compound & space group & case & method & remark & ε$_∞$ (isotropic average) & static refractive index n(0) averaged over directions \\
\hline
FrRb$_2$Ag$_3$Bi$_2$ & R-3m & - & DFT (PBEsol) & doubtful & 9.598 & 3.098 \\
GaAl3BP5 & R3m & -1% biaxial strain in the (0001) plane & r2SCAN meta-GGA & doubtful & 8.359 & 2.891 \\
SrCa$_2$MgO$_4$ & Cmmm & - & r2SCAN meta-GGA & - & 3.515 & 1.875 \\
NaGeAs & R3m & - & DFT (PBEsol) & doubtful & 12.70 & 3.564 \\